First-principles data

DFT-r2SCAN predicts that a (001) slab of orthorhombic TaRhSi (tantalum rhodium silicide) in No. 62 (slab thickness = 10.9 Å) has a WF of 4.2 eV. DFT (LDA) predicts that tetragonal intermetallic Y4Ir3Au in No. 123 has a calculated E_gap of 0.0 eV. DFT-r2SCAN gives the orthorhombic intermetallic Ca6Mg5Al (001) surface in No. 71 (slab thickness = 8.2 Å) a density of states within about 0.2 eV of the Fermi energy of 0.812 states/eV per atom. DFT-PBEsol predicts that Al on the Ge site (AlGe) (next to 3 Ge and 1 Sn) in monoclinic Ge4Si3Sn7 in No. 8 (1/12 substitution) has a ΔE_sub of 0.0 eV. AM05 gives Ta substituting for W in W in Im-3m (1 in 32) (remark: doubtful: it includes the strain energy of another functional's geometry) a ΔE_sub of -0.5 eV. optB88-vdW predicts that O on the N site (ON) (next to 3 Hf and 3 Ti) in rhombohedral HfZrTi2N4 (hafnium zirconium titanium nitride) in No. 166 (6.25% O substitution) has a density of states within about 0.4 eV of the Fermi energy of 0.391 states/eV per atom. r2SCAN+rVV10 predicts that Ti on the Ge site (TiGe) in cubic Fe2CoGe (iron cobalt germanide) in No. 216 (1/8 substitution) (remark: doubtful) has a density of states within about 0.4 eV of the Fermi energy of 0.627 states/eV per atom, a near-E_F spin polarization of -38.03 %, a total spin magnetic moment of the cell of 47.44 μB and a maximum spin magnetic moment on a single atom of 2.956 μB. r2SCAN+D3(BJ) gives AsP3 in P-1 an average nearest-neighbor distance around As (CN = 3) of 2.357 Å.